First-principles data

Formula  Symmetry  Method  net magnetization [μB per atom]
Zr6CrSi2  P-62m  r2SCAN  0.0